Simulation summary

BeB9O13(OH)3 (P1) / HSE / calculated min. direct gap 9.65 eV